Simulation summary

According to transition-state theory on r2SCAN+rVV10 (no better than guessing on published processes), the initial uptake of RuO4 after the inhibitor benzotriazole (100 Pa; a layer with a one-molecule gap in each cell wherever it stays) on bare Ru(0001) vs. methylated a-SiO2 as a SiOCH model (2.8 nm⁻² Si-CH3, 1.4 nm⁻² OH) (precursor at 10 Pa) (remark: this method missed its lab check on sticking probabilities; first steps on ideal surfaces, not a film's selectivity; one patch of a glass that a learned potential made; the slab may have a lower form; this approach missed its lab check on selectivity; uptake on Ru(0001) may be too high; uptake on SiOCH may be too low) has a lg of the substrate-to-substrate uptake rate ratio, Ru(0001) divided by SiOCH, T = 150 °C of 13.2, a lg of the substrate-to-substrate uptake rate ratio, Ru(0001) divided by SiOCH, T = 250 °C of 11.5 and a lg of the substrate-to-substrate uptake rate ratio, Ru(0001) divided by SiOCH, T = 350 °C of 10.2.